Computed values

La2P (Pnnm) was studied in hybrid DFT (HSE06), where its calculated band gap equals 0.0 eV.